Simulation summary

| Crystal | Space group | Case | Theory | Surface energy σ [J m⁻²] |
|---|---|---|---|---|
| BaHf(BO3)2 | R-3c | (10-14) surface plane | r²SCAN+rVV10 | 0.93 |
| Hf4AlN2 | Cmcm | (023) surface plane | GGA-PBEsol | 2.07 |
| Au2C3S3 | C2/m | (11-1) surface plane | r²SCAN | 0.16 |
| MnZr3(P2O7)4 | P1 | (001) surface plane | r²SCAN | 0.83 |